Formula	System	Theory	E(cation//cation) − E(cation//neutral) [eV]
gaseous OsMe	name: methylosmium	ωB97M-V//ωB97X-D3(BJ)	0.00
gaseous 4-MeC6H4NH2	name: 4-methylaniline	ωB97M-V//ωB97X-D3(BJ)	-0.37